Task: estimate the r²SCAN+rVV10 shifted to the HSE06 gap result for rhenium selenide sulfide (space group P-1, no. 2).
Answer: n(589 nm, E ⊥ ab) 3.15, n (λ = 589 nm, E at 23° to b) 4.39 and refractive index at 589 nm for light polarized at 6° to a 4.72

Task: estimate the r²SCAN result for EuLa2Pb3Pt2Rh (space group Amm2, no. 38).
Answer: nearest-neighbour bond length d(Rh–Pb) 2.84 Å, nearest-neighbour bond length d(Pt–Pb) 2.99 Å, nearest-neighbour bond length d(La–Pt) 3.10 Å and nearest-neighbour bond length d(Eu–Pt) 3.19 Å